Compound, Symmetry, Case, Method, Calculated E_g^dir [eV]
tetragonal Ba1 O6 Pb1 Sn2, #123, "+1.6% biaxial strain in the (001) plane, other dimensions held", DFT (r2SCAN), 1.663